Simulation summary

- BePbSSe (P3m1): PET-OMAD-S (machine-learned potential) lowest optical phonon at the zone centre (negative if imaginary) 41.25 cm⁻¹
- HgMg3S3Se (P3m1): PET-OMat-S (machine-learned potential) lowest optical phonon at the zone centre (negative if imaginary) 33.37 cm⁻¹
- SnCaHf2O6 (Amm2): DFT (PBE) lowest optical phonon at the zone centre (negative if imaginary) -86.19 cm⁻¹
- orthorhombic NiCuSnBi (Pmm2): PET-OMat-S (machine-learned potential) lowest optical phonon at the zone centre (negative if imaginary) 50.52 cm⁻¹
- monoclinic Hf3TaTi4Si8 (Pm): PET-OMat-S (machine-learned potential) lowest optical phonon at the zone centre (negative if imaginary) 95.83 cm⁻¹
- TiMoS4 (P-6m2): PBE+D3(BJ) lowest optical phonon at the zone centre (negative if imaginary) 33.96 cm⁻¹
- tetragonal Sr2TiSnO6 (P4/mmm), at 9 gigapascals: DFT (PBEsol) lowest optical phonon at the zone centre (negative if imaginary) -137.7 cm⁻¹
- tetragonal Ni2GeSi (P4/mmm): MACE-MPA-0 (machine-learned potential) lowest optical phonon at the zone centre (negative if imaginary) 23.25 cm⁻¹
- hexagonal zirconium(III) nitride (ZrN) (P63/mmc), -3% [1-100] uniaxial strain: r2SCAN meta-GGA lowest optical phonon at the zone centre (negative if imaginary) 174.4 cm⁻¹
- rhombohedral MgZnSeTe (R3m): DFT (PBEsol) lowest optical phonon at the zone centre (negative if imaginary) 46.98 cm⁻¹, mean electronic relative permittivity 6.630, long-wavelength refractive index (mean over directions) 2.575
- tetragonal LaPb2TaO6 (P4/mmm): SevenNet-0 (machine-learned potential) lowest optical phonon at the zone centre (negative if imaginary) -316.5 cm⁻¹
- trigonal HfW2CN2 (P3m1): SevenNet-0 (machine-learned potential) (remark: doubtful: it relaxed to a cell whose proportions differ from the given one's by over 8%) lowest optical phonon at the zone centre (negative if imaginary) -53.02 cm⁻¹